orthorhombic zinc diarsenide in Pna2_1, carriers: holes, per-atom: 0.05; GGA-PBEsol; superconducting transition temperature at a doping of 0.05 holes per atom 5.6 K; critical temperature for superconductivity in anisotropic theory under p-type doping of 0.05 holes per atom 6.3 K; λ at 0.05 holes/atom 0.74; ħω_log at a doping level of 0.05 holes per atom 13.0 meV